compound & space group & case & functional & remark & result \\
\hline
hydroxylated hexagonal La$_{2}$O$_{3}$(0001) with a surface OH concentration of 10.0 × 10¹⁴ cm⁻² & - & C atom (bonded to O and 2 C) of intact adsorbed acetylacetone (enol), θ = 0.83 nm⁻² & r2SCAN on r2SCAN+rVV10 geometries & one of several forms of this termination; the surface is metastable, as it has a lower form; at best metastable, as a reacted form is lower; a bond of the surface opens & Bader charge of C (ground state) 0.57 e \\
pristine Ir(111) & - & C atom (in C2H4; bonded to 2 H and C, and to Ir of the surface; one of 2 alike) of the adsorbed product of the step Et* → CH2=CH2* + H* (earlier: Et is adsorbed alone), θ = 0.98 nm⁻² & r2SCAN on r2SCAN+rVV10 geometries & the product may have lower forms & Bader charge of C (ground state) -0.11 e; Bader charge of C (with the core hole, counting its charge) -1.09 e; adsorbate's gain of Bader electrons with the core hole (which overstates the charge transfer) 0.80 \\
pristine monoclinic HfO$_{2}$(-111) & - & C atom (bonded to 3 H and S) of intact adsorbed MeSH, θ = 0.76 nm⁻² & r2SCAN on r2SCAN+rVV10 geometries & at best metastable, as a reacted form is lower & Bader charge of C (ground state) -0.14 e; Bader charge of C (with the core hole, counting its charge) -1.12 e; adsorbate's gain of Bader electrons with the core hole (which overstates the charge transfer) 0.17 \\
pristine Ta(110) & - & C atom (in C8H10O2Ru; bonded to 3 C and Ru; one of 2 alike) of the adsorbed product of the step Ru(dmbd)(CO)3 → Ru(dmbd)(CO)2* + CO* (dmbd = 2,3-dimethylbutadiene), θ = 0.81 nm⁻² & r2SCAN on r2SCAN+rVV10 geometries & the product may have lower forms & Bader charge of C (ground state) -0.11 e \\
α-cristobalite SiO2(101) with 4.9 single silanols per nm² & - & C atom (in a molecule with no bond to the surface; bonded to H, 2 C and Ir; one of 8 alike) of intact adsorbed (1,3-cyclohexadiene)(methylcyclopentadienyl)iridium, coverage 0.61 per nm² & r2SCAN on r2SCAN+rVV10 geometries & - & Bader charge of C (ground state) -0.11 e; Bader charge of C (with the core hole, counting its charge) -1.23 e; adsorbate's gain of Bader electrons with the core hole (which overstates the charge transfer) 0.06; range of the initial-state C 1s shifts over the like atoms (highest less lowest) 0.56 eV \\
β-Si$_{3}$N$_{4}$(0001) slab with 6.0 F and 6.0 NH per nm² on its surface & - & C atom (in C6H18N3Zr; bonded to 3 H and N; one of 6 alike) of reacted Zr(NMe2)4 (split into C6H18FN3Zr (with F from the slab, with no bond to the surface) and C2H6N (on Si)), θ = 0.67 nm⁻² & r2SCAN on r2SCAN+rVV10 geometries & other products may be lower & Bader charge of C (ground state) 0.36 e; Bader charge of C (with the core hole, counting its charge) -0.77 e; adsorbate's gain of Bader electrons with the core hole (which overstates the charge transfer) 0.07; range of the initial-state C 1s shifts over the like atoms (highest less lowest) 0.21 eV \\
BAs & F-43m & C on B's site at the coherent twin boundary on (111), a rotation twin, charge +1 & r2SCAN (VASP) & - & Bader charge of C (on the site nearest the fault plane) -1.0 e; shortest C-As distance (on the site nearest the fault plane) 2.053 Å; displacement of C off its site (on the site nearest the fault plane) 0.00 Å; Bader charge of C (far from the fault) -1.0 e; shortest C-As distance (far from the fault) 2.054 Å; displacement of C off its site (far from the fault) 0.00 Å \\
Ge(100)-(2×1), with one OH and one H on each dimer, and every OH on the same side of the row & - & C atom (in C9H21O3Ti; bonded to 3 H and C; one of 6 alike) of the adsorbed product of the step O-H* + Ti(OiPr)4 → O-Ti(OiPr)3* + iPrOH, coverage 0.78 per nm² & r2SCAN on r2SCAN+rVV10 geometries & the product may have lower forms & Bader charge of C (ground state) -0.02 e; Bader charge of C (with the core hole, counting its charge) -1.10 e; adsorbate's gain of Bader electrons with the core hole (which overstates the charge transfer) 0.10; range of the initial-state C 1s shifts over the like atoms (highest less lowest) 0.16 eV \\
(010)-oriented β-Ga$_{2}$O$_{3}$ with a hydroxylated surface (terminal OH: 5.8 × 10¹⁴ cm⁻², bridging OH: 5.8 × 10¹⁴ cm⁻²) & - & C atom (in C4H10Ga; bonded to 2 H, C and Ga; C-C 1.54 Å, C-Ga 1.97 Å) of the adsorbed product of the step O-H* + GaEt3 → O-GaEt2* + C2H6, θ = 0.73 nm⁻² & r2SCAN on r2SCAN+rVV10 geometries & the product may have lower forms & Bader charge of C (ground state) -0.35 e; Bader charge of C (with the core hole, counting its charge) -1.18 e; adsorbate's gain of Bader electrons with the core hole (which overstates the charge transfer) 0.17 \\
pristine Co(0001) & - & C atom (bonded to H, 2 C and Hf; one of 10 alike) of intact adsorbed HfCp2Cl2, θ = 1.19 nm⁻² & r2SCAN on r2SCAN+rVV10 geometries & the hole is probably overscreened in this small cell; a charge-transfer final state, so the main line may lie higher & Bader charge of C (with the core hole, counting its charge) -1.31 e; adsorbate's gain of Bader electrons with the core hole (which overstates the charge transfer) 0.81 \\
bare InP(110) & - & C atom (in CH3; bonded to 3 H, and to P of the surface) of reacted InMe3 (split into C2H6In (on In and P) and CH3 (on P)), coverage 0.68 per nm² & r2SCAN on r2SCAN+rVV10 geometries & other products may be lower & Bader charge of C (ground state) -0.43 e; Bader charge of C (with the core hole, counting its charge) -1.29 e; adsorbate's gain of Bader electrons with the core hole (which overstates the charge transfer) 0.39 \\
Ru(0001)-p(2×2)-O (θ = 1/4, hcp sites) & - & C atom (bonded to H, 2 C and Ru; one of 5 alike) of intact adsorbed (benzene)(1,3-cyclohexadiene)ruthenium, θ = 0.99 nm⁻² & r2SCAN on r2SCAN+rVV10 geometries & partly dissociated, with a bond stretched by over 18%; at best metastable, as a reacted form is lower & Bader charge of C (ground state) -0.04 e; Bader charge of C (with the core hole, counting its charge) -1.23 e; adsorbate's gain of Bader electrons with the core hole (which overstates the charge transfer) 0.73; range of the initial-state C 1s shifts over the like atoms (highest less lowest) 0.49 eV \\